{"formula": "(2×2)-O/Ru(0001) (0.25 ML, hcp hollow)", "case": "surface Ru atom (bonded to H, O and 9 Ru; 1.1 Å below the adsorbate-free surface's top heavy atom; one of 2 alike) beside reacted PH3 (split into PH2 (on Ru) and H (on Ru)), coverage 0.99 per nm²", "xc": "r²SCAN+rVV10", "remark": "other products may be lower", "ruthenium–hydrogen bond length [Å]": 1.88, "ruthenium–oxygen bond length [Å]": 2.01, "length of the shortest ruthenium–ruthenium bond [Å]": 2.55, "longest Ru–Ru bond length [Å]": 2.85}